Computed values

MoSi₂ (moly disilicide) (space group I4/mmm), V_Mo–F complex; r2SCAN+rVV10 on rescaled r2SCAN geometries (remark: not checked against measurements); log₁₀ cv for 50% F trapping at 100 °C (cv in vacancies per host atom) -59.4; log₁₀ cv for 50% F trapping at 400 °C (cv in vacancies per host atom) -33.0; log₁₀ cv for 50% F trapping at 800 °C (cv in vacancies per host atom) -20.7